formula, theory, remark, adsorption energy from the free atom (negative if bound) [eV]
isolated Co adatom on Al(111) whose top layer contains Ti at a fraction of 1/4, DFT (PBEsol), "the same calculation in r2SCAN+rVV10 missed its lab check on metal adatoms; the adatom is metastable, as it's lower once it enters or rearranges the surface; functionals disagree on its spin; the added element's arrangement is assumed", -4.394
one Ir adatom on the Au(111) surface biaxially compressed by 1.5%, r2SCAN+rVV10, this method missed its lab check on metal adatoms; functionals disagree on its spin, -3.547